DFT results

HSE06 on r²SCAN geometries gives an In atom (bonded to 5 O; to 6 O without the defect; 3.27 Å from the defect) at an O vacancy holding one H (charge -1; as H on metal; the missing O was bonded to 2 In and 1 Zn; nearest metals In at 1.9 Å, Zn at 2.2 Å, In at 2.2 Å, Ga at 3.3 Å and Ga at 3.6 Å) in InGaZnO<sub>4</sub> with an amorphous structure (remark: such values missed their lab check, which had only other elements; a learned potential made the glass; it may ionize in a larger cell; metals trap two of the electrons, and in HSE06 such forms are almost never as stable as charge +1; includes a lasting rearrangement of the glass) a C_Q(¹¹⁵In) of -187 MHz.
HSE06 on r²SCAN geometries gives an In atom (bonded to 6 O; to 5 O without the defect; 2.58 Å from the defect) at interstitial H (charge +1; as a hydroxyl; nearest metals In at 2.5 Å, In at 2.6 Å, In at 2.6 Å, In at 2.9 Å and In at 3.1 Å) in amorphous indium gallium zinc oxide with an atomic ratio of In:Ga:Zn = 10:1:1 (remark: such values missed their lab check, which had only other elements; a learned potential made the glass) a C_Q(¹¹⁵In) of 179 MHz.
r²SCAN with semicore states gives an In atom (bonded to 5 O at 2.05 to 2.19 Å) (the higher in coupling of 2 such) in amorphous In-Ga-Zn oxide (In:Ga:Zn = 4:1:1) (defect-free, quenched sample 4) (remark: such values missed their lab check, which had only other elements; a learned potential made the glass) a C_Q(¹¹⁵In) of 115 MHz.
r2SCAN meta-GGA predicts that an In atom (bonded to 6 O; 2.71 Å from the defect) at interstitial H (charge -1; as H on metal; nearest metals In at 1.8 Å, Ga at 2.6 Å, Zn at 2.7 Å, Zn at 2.7 Å and In at 2.7 Å) in amorphous indium gallium zinc oxide with an atomic ratio of In:Ga:Zn = 2:1:1 (remark: such values missed their lab check, which had only other elements; a learned potential made the glass; usually not the lowest form at this charge; includes a lasting rearrangement of the glass) has a C_Q(¹¹⁵In) of -179 MHz and a η<sub>Q</sub> of 0.49.
HSE06 on r²SCAN geometries predicts that an In atom (bonded to 5 O; 3.65 Å from the defect) at an O vacancy (charge 0; the missing O was bonded to 2 In, 1 Ga and 1 Zn; nearest metals In at 1.7 Å, Zn at 1.9 Å, In at 2.5 Å, Ga at 2.6 Å and Zn at 3.5 Å) in amorphous In-Ga-Zn oxide (In:Ga:Zn = 4:2:3) (remark: such values missed their lab check, which had only other elements; a learned potential made the glass; it may ionize in a larger cell) has a C_Q(¹¹⁵In) of -218 MHz.
r²SCAN with semicore states predicts that an In atom (bonded to 6 O at 2.10 to 2.36 Å) in In<sub>2</sub>O<sub>3</sub> with an amorphous structure (defect-free, quenched sample 2) (remark: such values missed their lab check, which had only other elements; a learned potential made the glass) has a C_Q(¹¹⁵In) of -171 MHz.
HSE06 on r²SCAN geometries predicts that an In atom (bonded to 5 O; 3.77 Å from the defect) at an O vacancy (charge +2; the missing O was bonded to 3 In; nearest metals In at 2.3 Å, In at 2.5 Å, In at 3.0 Å, In at 3.2 Å and In at 3.3 Å) in amorphous indium gallium zinc oxide with an atomic ratio of In:Ga:Zn = 5:1:6 (remark: such values missed their lab check, which had only other elements; a learned potential made the glass; includes a lasting rearrangement of the glass) has a C_Q(¹¹⁵In) of 273 MHz.
HSE06 on r²SCAN geometries predicts that an In atom (bonded to 6 O; 2.79 Å from the defect) at interstitial H (charge -1; as H on metal; nearest metals In at 1.9 Å, In at 2.0 Å, In at 2.8 Å, In at 3.1 Å and In at 3.4 Å) in amorphous indium gallium zinc oxide with an atomic ratio of In:Ga:Zn = 2:2:1 (remark: such values missed their lab check, which had only other elements; a learned potential made the glass; usually not the lowest form at this charge) has a C_Q(¹¹⁵In) of 103 MHz.